DFT results

crystal & symmetry & functional & Rashba parameter at the valence band maximum (HSE06) [eV Å] & overall single-axis fraction of the CBM spin texture (HSE06) [%] & HSE06 lowest direct band gap minus fundamental band gap, both including spin–orbit coupling [eV] & HSE06-calculated overall uniaxial share of spin polarisation at the valence band edge [%] & HSE06 VBM valley splitting [meV] \\
\hline
tetragonal Cs₂PbGeBr₆ & P4mm & HSE06 with spin-orbit coupling & 0.11 & 50 & 0.00 & 50 & 0.000 \\
orthorhombic SbBrF₂ & Ama2 & HSE06 with spin-orbit coupling & 0.05 & 99 & 0.11 & 65 & 0.000 \\
trigonal Bi₂InAlS₅ & P3m1 & HSE06 with spin-orbit coupling & 0.55 & 50 & 0.00 & 50 & 0.000 \\
rhombohedral BiInSe₃ & R3m & HSE06 with spin-orbit coupling & 1.29 & 50 & 0.04 & 50 & 0.000 \\
rhombohedral lead zirconate & R3c & HSE06 with spin-orbit coupling & 0.29 & 57 & 0.00 & 49 & 0.000 \\
monoclinic Cd₃IBr₅ & Cm & HSE06 with spin-orbit coupling & 0.22 & 51 & 0.15 & 99 & 0.000 \\
orthorhombic Cs₂Po₂O₅ & Amm2 & HSE06 with spin-orbit coupling & 1.14 & 83 & 0.01 & 61 & 0.000 \\
SrCaZnBiAs & Ima2 & HSE06 with spin-orbit coupling & 0.60 & 97 & 0.44 & 60 & 0.000 \\
rhombohedral K₃TlPb₄O₆ & R3 & HSE06 with spin-orbit coupling & 0.07 & 34 & 0.01 & 47 & 0.000 \\